| compound | symmetry | system | functional | remark | result |
|---|---|---|---|---|---|
| SnWO5 | Pm | - | DFT-r2SCAN | doubtful | hole mass (harmonic mean over directions) 2.091 m_e |
| AlB2P2As | P3m1, #156 | - | DFT-PBE | - | energy of formation -0.15 eV per atom |
| Ce-Zr compound CeZr | R-3m, #166 | biaxial ε∥ = +1.5%, (0001) plane | RPBE | - | density of states within about 0.2 eV of the Fermi level 2.319 states/eV per atom; mean Fermi velocity 2.739 10⁵ m/s |
| Fe2STe | - | sheet, +4.8% uniaxial strain in its plane, at right angles to a shortest lattice vector, other dimensions held | DFT-PBEsol | doubtful | energy relative to the unstrained cell 5.629 meV/atom; uniaxial stress, positive in tension 1.477 N/m |